Calculated properties

PBEsol predicts that monoclinic P21/c HfO$_{2}$ with 6.25% cation-site Gd doping and 1.56% of O sites vacant for charge compensation (ε$_{xx}$ = ε$_{yy}$ = -1% referred to the polar phase's (001) plane, this phase's own lowest-energy orientation, one SQS realization, Hf$_{30}$Gd$_{2}$O$_{63}$) (remark: not checked against measurements; 4f levels left out) has a calculated band gap (counting any defect levels) of 3.85 eV.